Computed values

HSE06 (relaxed in HSE06) predicts that the N_O defect in amorphous InGaZnO4 (fourfold-coordinated O site, originally 1.86 Å from Ga, 2.17 Å from In, 2.18 and 2.19 Å from two Zn) (remark: a learned potential made the glass; not checked against measurements, and a related check on crystals missed; one site in one model) has a reaction energy of filling the O vacancy (negative if favourable) (from ½N2, charge 0 when empty and -1 when filled, Fermi level at the conduction band minimum) of 0.22 eV and a reaction energy of filling the O vacancy (negative if favourable) (from ½N2, charge +2 when empty and -1 when filled, Fermi level at the conduction band minimum) of 0.13 eV.